DFT results

reaction AlH(CH3)2* + TiI4* → AlH(CH3)2I* + TiI3* on the Al-terminated Al3Ti(110) surface / optB88-vdW//rev-vdW-DF2 (remark: this method puts whole depositions too far uphill; a bond is so stretched that an adsorbate may be little more than its pieces) / reaction energy (each species adsorbed separately) -0.12 eV
CH3C(C)NCCHN(a) → CH3C(C)NC(a) + HCN(a), CoAl(110), Al/Co termination / rev-vdW-DF2 (remark: not checked against measurements; the program warned about an electronic state) / reaction energy (each species adsorbed separately) -0.44 eV
fully H-covered 4H-SiC(0001) with one adatom on each top Si site, reaction Si-H* + SiMe3(NMe2) → Si-NMe2* + SiHMe3 (SiMe3(NMe2) = (dimethylamino)trimethylsilane), 0.98 nm² periodic slab model / optB88-vdW//r2SCAN+rVV10 (remark: not checked against measurements; on the hexagonally stacked one of this polytype's two terraces) / reaction energy (from the separated reactants to the adsorbed products) -0.12 eV / reaction energy (from the separated reactants to the separated products) 0.32 eV / desorption energy of the gaseous product 0.44 eV
amorphous HfO2 with 6.7 OH per nm², reaction Hf(NMe2)4 → HfC8H24N4(H)* (in which the surface's O-H bond parts, with what it took from the surface in brackets; Hf(NMe2)4 = tetrakis(dimethylamido)hafnium) at a full inhibitor layer of 3-hexyne (bound by hexyne + H* → C6H11*; 2.5 per nm²), 1.19 nm² cell / r2SCAN+rVV10 (remark: not checked against measurements; a product has no bond to the surface, and might desorb; one patch of a glass that a learned potential made) / reaction energy (from the separated reactants to the adsorbed products) -0.41 eV